DFT results

When the band of the antisymmetric C-H stretch of CH3 bonded to C (2 modes per cell) at the reacting site after the step O-H* + Si(nPr)(OMe)3 → O-Si(nPr)(OMe)2* + MeOH on amorphous SiO2 slab bearing 4.1 OH per square nanometer of surface (computational cell 1.5 nm² in area) is calculated with rev-vdW-DF2 (remark: such values missed their lab check in r2SCAN+rVV10; one small patch, and a learned potential made the glass; the product may have lower forms), the intensity-weighted harmonic frequency ΣI_iω_i/ΣI_i is 3006 cm^-1.